Computed values

Crystal; Symmetry; Theory; Result
CaRhSr2; Cmcm; r2SCAN+rVV10; "volume-normalized absorption cross section of a small nanosphere in water (400–700 nm) 32 μm²/μm³; volume-normalized absorption cross section of a small nanosphere in water (700–1350 nm) 8.0 μm²/μm³"
Al7Co16Zr6; Fm-3m; r2SCAN meta-GGA; "Zr 4d PDOS at EF (states/eV/Zr atom) 0.57; Co 3d PDOS at EF (states/eV/Co atom) 0.80; Al 3p PDOS at EF (states/eV/Al atom) 0.31"